Simulation summary

transition-state theory on optB88-vdW//r²SCAN+rVV10 predicts that TaCl5 adsorbed on a full inhibitor layer of butanethiol (bound by BuSH → C4H9S* + ½ H2; 6.1 per nm²), less one molecule per cell, on clean tungsten (110) surface (1.48 nm² surface unit cell) (remark: not checked against measurements; it binds more strongly between the inhibitors; rates may be too high at low temperature; the adsorbed precursor is ionized, so this holds only at about one per cell; the reference layer relaxed to a lower form; with estimated vibrations) has an Arrhenius activation energy of molecular desorption at 400 °C of 0.98 eV, a log10 of the first-order rate constant for molecular desorption in s⁻¹ at 250 °C of 7.2, a log10 of the first-order rate constant for molecular desorption in s⁻¹ at 400 °C of 9.4 and a log10 of the first-order rate constant for molecular desorption in s⁻¹ at 550 °C of 10.7.
rev-vdW-DF2//r²SCAN+rVV10 gives the reaction [C4H9S]* + NiCp2 → C5H5* + [C4H9S]Ni(C5H5) (NiCp2 = bis(cyclopentadienyl)nickel) at a full inhibitor layer of butanethiol (bound by BuSH → C4H9S* + ½ H2; 5.6 per nm²) on bare TiN(100) surface (1.78 nm² surface unit cell) (remark: not checked against measurements; from a constrained structure, not a true saddle; the reference layer relaxed to a lower form) a transition-state level, with the zero of energy at the separated reactants of 5.16 eV and a transition-state energy relative to the adsorbed state of 5.51 eV.
transition-state theory on r²SCAN+rVV10 gives bis(acetylacetonato)dicarbonylruthenium adsorbed on a full inhibitor layer of acetylacetone (enol) (bound by Hacac → C5H7O2* + ½ H2; 2.5 per nm²), less one molecule per cell, on clean ruthenium (0001) surface (A = 1.57 nm², P = 10 Pa) (remark: not checked against measurements; with estimated vibrations) a log10 of the equilibrium fractional coverage by the intact molecule at 250 °C, ignoring reactions of 0.0.
transition-state theory on HSE06-D3(BJ)//r²SCAN+rVV10 gives dicarbonyl(methylcyclopentadienyl)(nitrosyl)molybdenum adsorbed on a full inhibitor layer of acetic acid (bound by AcOH + OH* → C2H3O2* + H2O; 3.4 per nm²) on a-SiO2 with a surface OH coverage of 4.1 per nm² (A = 1.45 nm², P = 10 Pa) (remark: not checked against measurements; one patch of a glass that a learned potential made; the slab has a lower form; with estimated vibrations) a log10 of the equilibrium fractional coverage by the intact molecule at 250 °C, ignoring reactions of -7.5.
transition-state theory on rev-vdW-DF2//r²SCAN+rVV10 gives the reaction [C3H4F3S]* + HfCl4 → Cl* + [C3H4F3S]HfCl3 at a full inhibitor layer of CF3C2H4SH (bound by CF3C2H4SH + OH* → C3H4SF3* + H2O; 3.3 per nm²) on a-HfO2 with a surface OH coverage of 6.7 per nm² (A = 1.19 nm², P = 10 Pa) (remark: not checked against measurements; from a constrained structure, not a true saddle; in the adsorbed product the ligand only bridges to the surface; one patch of a glass that a learned potential made; the constraint may raise the top; the products lie above the transition state; the separated products may be too high; with estimated vibrations) a log10 of the net rate per site in s⁻¹ at 150 °C, ignoring competing reactions of 1.1, a log10 of the net rate per site in s⁻¹ at 250 °C, ignoring competing reactions of 0.6 and a log10 of the net rate per site in s⁻¹ at 350 °C, ignoring competing reactions of 0.3.
transition-state theory on optB88-vdW//r²SCAN+rVV10 gives the reaction HfCl4 → HfCl4* (between the inhibitors) at a full inhibitor layer of phenylphosphonic acid (bound by PhPO3H2 → PC6H6O3* + ½ H2; 4.7 per nm²), less one molecule per cell, on bare Cu(111) (1.48 nm² cell, gas at 10 Pa) (remark: not checked against measurements; from a constrained structure, not a true saddle; the inhibitors move aside, over an unknown barrier; the top may be a constrained point on the way into the layer; with estimated vibrations) an Arrhenius activation energy at 250 °C, relative to the adsorbed state of 0.43 eV, a log10(k/s⁻¹) from the adsorbed state at 250 °C of 7.9, a log10 of the rate constant of the reverse reaction in s⁻¹ at 250 °C of -5.2 and a log10 of the reactive sticking coefficient at 250 °C of -2.6.
r²SCAN+rVV10 predicts that the reaction Ru(acac)(CO)2* + H2 → RuH(CO)2* + Hacac on amorphous Si3N4 with 4.3 NH2 and 4.3 NH per nm², carrying the product of N-H* + Ru(acac)2(CO)2 → N-Ru(acac)(CO)2* + Hacac (2.33 nm² surface unit cell) (remark: its edge-sharing tetrahedra may be unusually reactive; one patch of a glass that a learned potential made; the precursor's own reaction is doubtful; the slab has a lower form) has a Ru–H bond length of the newly formed bond in the product of 1.57 angstrom.